Simulation summary

formula & space group & method & bulk modulus B$_0$ [GPa] \\
\hline
SrCa$_2$NSb & P4/mmm & DFT (r2SCAN) & 58 \\
Co$_2$Ag$_3$Cu & P3m1 & SevenNet-0 (machine-learned potential) & 119 \\
Ba$_4$Mg$_4$Pb$_3$Ge & I4mm & PET-OMAD-S (machine-learned potential) & 28 \\
HfZrTiPd2Ni2As4 & Pm & PET-OMat-S (machine-learned potential) & 128 \\
Mo$_2$W$_2$Cr$_9$ & R3m & PET-OMat-S (machine-learned potential) & 236 \\
Zn$_5$Se$_2$Te$_3$ & Imm2 & MACE-MPA-0 (machine-learned potential) & 47 \\
MnNiCu$_2$ & I-4m2 & PET-OMat-S (machine-learned potential) & 138 \\
SrLaNSe & Pca2$_1$ & PET-OMat-S (machine-learned potential) & 39 \\
Ca$_2$ScAgTe$_4$ & P2/m & PET-OMAD-S (machine-learned potential) & 49 \\
Sr$_4$RhAg & C2/c & DFT (PBEsol) & 24 \\
InSbSSe$_2$ & P3m1 & rVV10 & 38 \\
Ir$_4$CuAuZn$_6$ & C2/m & hybrid DFT (HSE06) & 185 \\